DFT-PBE run on RbFeTe2 [C2/c], using the KFeTe2 cell parameters finished: highest spin moment of any atom = 2.860 μB
DFT-PBEsol run on MnFePd6 [P4/mmm], on the lattice of MnFeNi6 finished: magnetic moment per atom = 1.00 Bohr magnetons per atom